Calculated properties

[LDA] MgSiPAs (Cc), (010) surface plane, 8.3 Å film: ionization potential (IP) = 5.34 eV